compound	symmetry	system	theory	remark	surface energy per unit area [J/m²]	measured
VSi2	Fddd	(001) surface, 6.2 Å film	LDA	-	2.43	-
V	No. 229	(311) slab, 6.8 Å thick	PET-OMat-S (machine-learned potential)	-	2.60	V (bcc, Im-3m): mean surface energy = 2.5 J/m²
CdZnO2	No. 156	(11-20) slab, 3.4 Å thick	PBE	-	0.56	-
CoNiAl2	No. 4	(001) slab, 9.1 Å thick	PET-OMat-S (machine-learned potential)	-	2.46	-
Sn3PtTe8	No. 164	(10-10) slab, 7.4 Å thick	r2SCAN	doubtful: it includes the strain energy of another functional's geometry	0.31	-
Au	Im-3m	(110) surface, 6.9 Å film	r2SCAN	doubtful: it includes the strain energy of another functional's geometry	0.85	Au (fcc, Fm-3m): mean surface energy = 1.4 J/m²
ZrTiN2	No. 59	(010) slab, 6.6 Å thick	SevenNet-0 (machine-learned potential)	-	1.38	-
NbSiAs	No. 129	(100) slab, 5.2 Å thick	LDA	doubtful: it includes the strain energy of another functional's geometry	2.28	-
NbMo	Cmmm	(010) surface, 13.6 Å film	PET-OMAD-S (machine-learned potential)	-	2.56	-
γ-SnF2	-	(001) slab, 10.2 Å thick	LAK	doubtful: it includes the strain energy of another functional's geometry	0.21	-
CdPbSeTe	No. 156	(11-20) slab, 9.2 Å thick	PBE	-	0.14	-
Ti3MoSi2C6	No. 5	(100) slab, 14.5 Å thick	r2SCAN+D3(BJ)	doubtful: it includes the strain energy of another functional's geometry	1.79	-
CoAgAl4	R-3m	(11-20) surface, 6.2 Å film	r2SCAN	doubtful: it includes the strain energy of another functional's geometry	1.37	-
AlBNP	No. 8	(010) slab, 6.1 Å thick	PET-MAD-S 1.6 (machine-learned potential)	-	0.87	-
monteponite (CdO)	-	(001) slab, 9.6 Å thick	SevenNet-0 (machine-learned potential)	-	0.52	CdO (Fm-3m): mean surface energy = 0.5 J/m² (rough surface enthalpy from heat of dissolution of powder, heat of solution calorimetry)
ScY2AlO6	P-6m2	(11-20) surface, 3.5 Å film	r2SCAN	-	1.10	-
Zr3WRu2Si3	Amm2	(010) surface, 17.7 Å film	r2SCAN	doubtful: it includes the strain energy of another functional's geometry	2.62	-
MnP-type PtGe	No. 62	(100) slab, 5.7 Å thick	PET-OMAD-S (machine-learned potential)	-	1.45	-
PtCuAl3	P3m1	(11-20) surface, 4.2 Å film	PBEsol	-	1.42	-
BSbO4	I41/amd	(110) surface, 8.9 Å film	PBEsol	-	1.21	-
Sc5InN6	No. 12	(100) slab, 6.8 Å thick	MACE-MPA-0+D3(BJ) (machine-learned potential)	-	1.87	-
monoclinic KO3Cl	-	(010) slab, 11.2 Å thick	r2SCAN+D3(BJ)	doubtful: it includes the strain energy of another functional's geometry	0.31	-
LaTaO4	Cmc21	(010) surface, 22.5 Å film	PBE	-	0.67	-
CdHgSeTe	No. 160	(11-20) slab, 4.6 Å thick	PW91	-	0.21	-